According to LAK on r2SCAN geometries, a Ga atom (bonded to 4 O; 2.23 Å from the defect) at an O vacancy (charge +2; the missing O was bonded to 1 In, 2 Ga and 1 Zn; nearest metals Ga at 2.2 Å, Ga at 2.2 Å, In at 2.3 Å, Zn at 2.7 Å and In at 3.3 Å) in amorphous InGaZnO4 (remark: such values missed their lab check; a learned potential made the glass) has a quadrupole interaction constant C_Q of the ⁷¹Ga nucleus of -6.5 MHz.

At the HISS level, a pair made of substitutional Ga on the Si site and an interstitial H atom in alpha-quartz SiO$_2$ (P3$_2$21) (total magnetization (μB): 0 for q = 0, 1 for q = -1) (remark: it has rearranged away from the named sites; one charge is never the lowest (negative U)) shows a generalized coordinate change ΔQ, charge states 0/-1 of 8.99 amu^½ Å and a maximum atomic displacement between charge states 0 and -1 of 0.88 Å.